cluster of 3 Ir atoms on Ru(0001), lowest-energy 2D structure, lying flat
functional: r2SCAN+rVV10
shortest Ir-Ir distance within the cluster: 2.55 Å
shortest distance to a surface Ru atom: 2.38 Å
net Bader charge on the cluster: -0.89 e
net Hirshfeld spin moment on the cluster: 0.0 μB
adhesion energy against the free cluster frozen in this shape (positive if bound): 13.06 eV